Calculated properties

We ran HSE06 on rhombohedral YScAl₂O₆ [R3̄, rhombohedral] (remark: doubtful: it includes the strain energy of another functional's geometry) and found that its formation energy referenced to the R3̄ phases of YSc₃O₆ and YAl₃O₆ is -9.459 meV atom⁻¹.